Simulation summary

Crystal & Functional & Remark & Migration barrier of the pair of substitutional Cu and a vacancy on Al sites (along [001]) [eV] & Migration barrier of the pair of substitutional Cu and a vacancy on Al sites (along [1-20]) [eV] & Migration barrier of the Cu interstitial or interstitialcy (along [001]) [eV] & Migration barrier of the Cu interstitial or interstitialcy (along [1-20]) [eV] \\
\hline
copper diffusion along the Σ5 (210)[001] symmetric tilt grain boundary in fcc aluminum & r²SCAN & this method missed its lab check & 0.68 & 0.78 & 0.88 & 1.19 \\